Calculated properties

1. LaRhBN(001) slab in P4/nmm, film 7.5 angstroms in thickness: PBEsol density of states within about 0.2 eV of the Fermi energy 0.332 states/eV per atom
2. 4Ha-tantalum(IV) selenide, 2D form, thickness of 3 layers: GAM density of states within about 0.2 eV of the Fermi energy 0.781 states/eV per atom
3. Sr6RhSb2(10-10) slab in P-62m, film 7.5 angstroms in thickness: PBEsol density of states within about 0.2 eV of the Fermi energy 0.556 states/eV per atom
4. Ba2Cd(110) slab in I4/mmm, film 17.8 angstroms in thickness: PBEsol density of states within about 0.2 eV of the Fermi energy 1.112 states/eV per atom